Calculated properties

YLaSi2 (Pmc21, orthorhombic) by DFT-PBEsol → electrical resistivity at 300 K 43.1 μΩ-cm
L12 ZrPt3 by DFT-PBEsol → electrical resistivity at 300 K 10.3 μΩ-cm
WC-type VN by DFT-PBEsol (remark: doubtful) → electrical resistivity at 300 K 19.0 μΩ-cm; vs measured: VN (NaCl type, Fm-3m): resistivity = 85.9 μΩ cm (298 K)
ordered AlW0.5Mo0.5 (P4mm, tetragonal) by DFT-r2SCAN → electrical resistivity at 300 K 14.1 μΩ-cm